Computed values

HSE12 predicts that a thin film exposing the (100) face of LaIrSn3 (about 10 Å thick (on the ordered crystal's own axes), with Al for the outermost Sn) has a work function of 3.97 eV.
HSE06 gives a (11-20)-oriented surface of Sr2RhGa in R3m, rhombohedral (10.7 Å film) a work function of 2.85 eV.
BEEF-vdW gives a (0 1 0)-oriented surface of Ti5C4O in Immm, orthorhombic (8.5 Å film) a work function of 3.79 eV.
PBEsol predicts that a (11-20) film of Y2C (about 7 Å thick, with Sc for the outermost Y) has a work function of 2.87 eV.